formula & space group & method & result & experiment \\
\hline
beryllium carbonate & #33 & PBE0 & ΔH_f -2.0 eV/atom & BeCO3 (phase not stated): formation enthalpy = -1024 kJ/mol \\
CuNb2S4 & #26 & r2SCAN+rVV10 & mean atomic volume 18 Å³ per atom & - \\
LiPd6B & #148 & r2SCAN meta-GGA & crystallographic density D_x 9.75 g cm⁻³; ΔE vs. competing phases -17 meV/atom; atomization energy per atom 4.34 eV/atom; total density of states (TDOS) at E_F 0.32 per eV per atom & - \\
Li5CoN3 & C2/m & r2SCAN meta-GGA & ΔH_f -0.4 eV/atom & - \\